We ran r2SCAN with HSE06 band edges on substitutional phosphorus on the silicon site (P(Si)) in Ag2HgSiS4 [I-42m] (in the growth that favours it most) and found that its formation energy (EF = Eg/2) is 0.30 eV. We ran r2SCAN with HSE06 band edges on substitutional chlorine on the sulfur site (Cl(S)) in laurite (RuS2) (in the growth that favours it most) and found that its formation energy (EF = Eg/2) is 0.83 eV. When substitutional nitrogen on the oxygen site (N(O)) in Ag3BiO3 [I41] (site 8b at 0.04 0.91 0.66, in equilibrium with the phases into which the crystal would decompose) is calculated with r2SCAN with HSE06 band edges, the formation energy (EF = Eg/2) is 3.98 eV. We ran r2SCAN+rVV10 with HSE06 band edges on Ag vacancy in AgHg2AlTe4 [I-42m] (in the growth that favours it most) and found that its formation energy (EF = Eg/2) is 0.16 eV. When an oxygen self-interstitial (O(i)) in TiO2-II (in the growth that favours it most) is calculated with r2SCAN with HSE06 band edges, the formation energy (EF = Eg/2) is 3.57 eV. When a hafnium vacancy (V(Hf)) in HfTi3O8 [P-1] (in the growth that favours it most) is calculated with r2SCAN with HSE06 band edges, the formation energy (EF = Eg/2) is 4.35 eV. When substitutional fluorine on the selenium site (F(Se)) in Mg5SeS4 [I4/mmm] (in the growth that favours it most) is calculated with r2SCAN with HSE06 band edges, the formation energy (EF = Eg/2) is 0.25 eV. When substitutional zirconium on the yttrium site (Zr(Y)) in scheelite-type YVO4 (in the growth that favours it most) is calculated with r2SCAN with HSE06 band edges (remark: further charges may be stable), the formation energy (EF = Eg/2) is -0.43 eV. We ran r2SCAN with HSE06 band edges on Cu vacancy in CuNbO3 [C2/m] (site 4g at 0 0.15 0, in the growth that favours it most) (remark: further charges may be stable) and found that its formation energy (EF = Eg/2) is 0.30 eV. When an oxygen self-interstitial (O(i)) in Zn3Mo2O9 [P21/m] (in the growth that favours it most) is calculated with r2SCAN with HSE06 band edges, the formation energy (EF = Eg/2) is 2.36 eV. We ran r2SCAN+rVV10 with HSE06 band edges on substitutional iron on the indium site (Fe(In)) in CuAu-ordered InAlAs2 [P-4m2] (in the growth that favours it most) and found that its formation energy (EF = Eg/2) is 1.05 eV. We ran r2SCAN with HSE06 band edges on a hafnium self-interstitial (Hf(i)) in BaHfF6 [Cmme] (in the growth that favours it most) (remark: further charges may be stable) and found that its formation energy (EF = Eg/2) is -2.70 eV. We ran r2SCAN+rVV10 with HSE06 band edges on a tellurium self-interstitial (Te(i)) in B1 PbTe (in the growth that favours it most) (remark: further charges may be stable) and found that its formation energy (EF = Eg/2) is 2.12 eV. When substitutional magnesium on the yttrium site (Mg(Y)) in YZnPO [R-3m] (in the growth that favours it most) is calculated with r2SCAN with HSE06 band edges, the formation energy (EF = Eg/2) is 0.73 eV. When a hydrogen interstitial (H(i)) in GeO [Pca21] (in the growth that favours it most) is calculated with r2SCAN+rVV10 with HSE06 band edges (remark: further charges may be stable), the formation energy (EF = Eg/2) is 1.67 eV. We ran r2SCAN with HSE06 band edges on substitutional magnesium on the yttrium site (Mg(Y)) in tetragonal YNbO4 (in the growth that favours it most) and found that its formation energy (EF = Eg/2) is 0.74 eV. When magnesium on the cadmium site (Mg(Cd)) in MgCd4Te5 [R3m] (site 3a at 0 0 0.6, in the growth that favours it most) is calculated with r2SCAN+rVV10 with HSE06 band edges, the formation energy (EF = Eg/2) is 0.00 eV. When interstitial H in Cu2InAlS4 [I-4] (in the growth that favours it most) is calculated with r2SCAN with HSE06 band edges, the formation energy (EF = Eg/2) is 1.76 eV. When a selenium vacancy (V(Se)) in pyrite-type MgSe2 (in the growth that favours it most) is calculated with r2SCAN with HSE06 band edges, the formation energy (EF = Eg/2) is 1.28 eV. When substitutional magnesium on the lithium site (Mg(Li)) in KLi2AsSe4 [I-42m] (in the growth that favours it most) is calculated with r2SCAN+rVV10 with HSE06 band edges (remark: further charges may be stable), the formation energy (EF = Eg/2) is 0.45 eV. When interstitial H in MgCd7O8 [P3m1] (in the growth that favours it most) is calculated with r2SCAN with HSE06 band edges, the formation energy (EF = Eg/2) is -0.53 eV. We ran r2SCAN with HSE06 band edges on Ga vacancy in NaLaGa4S8 [Fddd] (site 32h at 0.09 0.3 0.25, in the growth that favours it most) (remark: further charges may be stable) and found that its formation energy (EF = Eg/2) is 2.20 eV. When substitutional fluorine on the oxygen site (F(O)) in yttrium gallium garnet (Y3Ga5O12) (in the growth that favours it most) is calculated with r2SCAN with HSE06 band edges, the formation energy (EF = Eg/2) is -0.17 eV. When substitutional aluminum on the zinc site (Al(Zn)) in ZnBeSe2 [I-42d] (in the growth that favours it most) is calculated with r2SCAN with HSE06 band edges, the formation energy (EF = Eg/2) is 0.28 eV.